Calculated properties

Compound; Symmetry; Theory; Shear modulus of elasticity [GPa]; E [GPa]
Sr3Sc(BO3)3; R-3; r²SCAN; 48; 123
K₂Pt₃SnSe₆; P3̄m1; r²SCAN+rVV10; 17; 42
cristobalite-type BAsO₄; -; r²SCAN; 47; 111
La₃Pt₄Zn₇; Immm; r²SCAN; 24; 65